First-principles data

We ran r2SCAN+rVV10 on a parallel bilayer of CdI2-type CaCl2 on InSe with its upper layer shifted 5/6 of the cell's long diagonal from AbbA AbC stacking (sites lettered from the bottom, anions in capitals, strained to a common lattice, AbbA BcA is at 1/3) (remark: not checked against measurements) and found that its ΔE_stack (reference: AbbA BcA) is 44.10 meV per unit cell, its interlayer gap Δz between the interfacial atomic planes is 3.531 angstrom and its electrostatic potential jump from the vacuum below to the vacuum above is 52.9 mV.
We ran r2SCAN+rVV10 on a parallel bilayer of PtS2 on GaS in AbbA AbC stacking (sites lettered from the bottom, anions in capitals, strained to a common lattice) (remark: not checked against measurements) and found that its ΔE_stack (reference: AbbA BcA) is 76.42 meV per unit cell, its interlayer gap Δz between the interfacial atomic planes is 3.778 angstrom and its electrostatic potential jump from the vacuum below to the vacuum above is -47.7 mV.
We ran r2SCAN+rVV10 on a parallel bilayer of HfSe2 on GaSe in AbbA AbC stacking (sites lettered from the bottom, anions in capitals, strained to a common lattice) (remark: not checked against measurements) and found that its ΔE_stack (reference: AbbA BcA) is 73.09 meV per unit cell, its interlayer gap Δz between the interfacial atomic planes is 3.829 angstrom and its electrostatic potential jump from the vacuum below to the vacuum above is -105.3 mV.
When single-layer SnS2 stacked on single-layer GaS in the parallel AbbA CaB arrangement (sites lettered from the bottom, anions in capitals, strained to a common lattice) is calculated with rev-vdW-DF2 (remark: not checked against measurements; sensitive to the choice of valence shells), the ΔE_stack (reference: AbbA BcA) is 2.99 meV per unit cell and the interlayer gap Δz between the interfacial atomic planes is 3.054 angstrom.
We ran r2SCAN+rVV10 on a parallel bilayer of SnS2 on GaSe with its upper layer shifted 5/12 of the cell's long diagonal from AbbA AbC stacking (sites lettered from the bottom, anions in capitals, strained to a common lattice, AbbA BcA is at 1/3) (remark: not checked against measurements) and found that its ΔE_stack (reference: AbbA BcA) is 9.15 meV per unit cell, its interlayer gap Δz between the interfacial atomic planes is 3.239 angstrom and its electrostatic potential jump from the vacuum below to the vacuum above is -72.4 mV.
We ran optB86b-vdW on a parallel bilayer of HfS2 on GaS midway between AbbA BcA and AbbA CaB stacking (sites lettered from the bottom, anions in capitals, strained to a common lattice) (remark: not checked against measurements; sensitive to the choice of valence shells) and found that its ΔE_stack (reference: AbbA BcA) is 18.06 meV per unit cell and its interlayer gap Δz between the interfacial atomic planes is 3.166 angstrom.
When a parallel bilayer of ZrSe2 on GaSe in AbbA AbC stacking (sites lettered from the bottom, anions in capitals, strained to a common lattice) is calculated with LDA (remark: not checked against measurements), the ΔE_stack (reference: AbbA BcA) is 73.52 meV per unit cell, the interlayer gap Δz between the interfacial atomic planes is 3.596 angstrom and the electrostatic potential jump from the vacuum below to the vacuum above is -252.6 mV.
When single-layer ZrS2 stacked on single-layer GaSe in the parallel AbbA CaB arrangement (sites lettered from the bottom, anions in capitals, strained to a common lattice) is calculated with rev-vdW-DF2 (remark: not checked against measurements; sensitive to the choice of valence shells), the ΔE_stack (reference: AbbA BcA) is 14.96 meV per unit cell and the interlayer gap Δz between the interfacial atomic planes is 3.143 angstrom.
We ran r2SCAN+rVV10 on a parallel bilayer of CdI2-type PbCl2 on InSe midway between AbbA BcA and AbbA CaB stacking (sites lettered from the bottom, anions in capitals, strained to a common lattice) (remark: not checked against measurements) and found that its ΔE_stack (reference: AbbA BcA) is 15.40 meV per unit cell, its interlayer gap Δz between the interfacial atomic planes is 3.149 angstrom and its electrostatic potential jump from the vacuum below to the vacuum above is 52.7 mV.